First-principles data

1. clean β-Si3N4(0001) surface, C atom (bonded to O and Mo; C-O 1.13 Å, C-Mo 2.14 Å) of intact adsorbed Mo(CO)6, adsorption density 0.67 nm⁻²: r2SCAN ΔSCF on r2SCAN+rVV10 geometries (remark: not checked against measurements; the surface is metastable, as it has a lower form; at best metastable, as a reacted form is lower) initial-state part of the C 1s shift (relative to C bonded to O and Mo in gaseous hexacarbonylmolybdenum) 0.75 eV
2. ruthenium (0001) bearing a complete H adlayer in the fcc positions, C atom (in C12H31MoN4, which has no bond to the surface; bonded to N and 3 C; one of 2 alike) of reacted Mo(NtBu)2(NMe2)2 (turned into C12H31MoN4 (with H from the slab, with no bond to the surface)), adsorption density 0.63 nm⁻²: r2SCAN ΔSCF on r2SCAN+rVV10 geometries (remark: not checked against measurements; other products may be lower) initial-state part of the C 1s shift (relative to C bonded to N and 3 C in gaseous Mo(NtBu)2(NMe2)2, after adding the adsorbate-free surface's work function) 1.86 eV
3. bare Co(0001), C atom (bonded to 3 H and C) of intact adsorbed EtI, coverage 1.19 per nm²: r2SCAN ΔSCF on r2SCAN+rVV10 geometries (remark: not checked against measurements; at best metastable, as a reacted form is lower) initial-state part of the C 1s shift (relative to C bonded to 3 H and C in gaseous EtI, after adding the adsorbate-free surface's work function) 1.10 eV